Simulation summary

HSE06 predicts that LiOH·H2O (space group C2/m, No. 12) has a calculated energy gap of 6.80 eV.
r2SCAN+rVV10 gives Rb4CuAgAs2 (space group C2/m, No. 12) a calculated energy gap of 1.39 eV.
HSE06 predicts that La2SnTe5 (space group Pbam) has a calculated energy gap of 0.00 eV.
r2SCAN predicts that Zn3Al2 (space group Fddd, No. 70) has a calculated energy gap of 0.00 eV.
HSE06 predicts that PdTiTeO6 (space group P-31c, No. 163) has a calculated energy gap of 3.10 eV.
r2SCAN+U predicts that Mg3Cr2O8 (space group C2221) has a calculated energy gap of 0.44 eV.
r2SCAN gives Ca2IrC (space group P4/mmm, No. 123) a calculated energy gap of 0.00 eV.
HSE06 predicts that TbHoO2Br2 (space group P4mm) (remark: 4f levels left out) has a calculated energy gap of 5.57 eV.
HSE06 predicts that Al(SH)Se (space group Cm, No. 8) has a calculated energy gap of 3.10 eV.
HSE06 gives K2LaPuSe4 (space group P2/m, No. 10) a calculated energy gap of 2.10 eV.
HSE06 gives Ba2UO3N (space group Immm, No. 71) a calculated energy gap of 3.18 eV.
HSE06 predicts that Co2IrGa (space group F-43m, No. 216) has a calculated energy gap of 0.00 eV.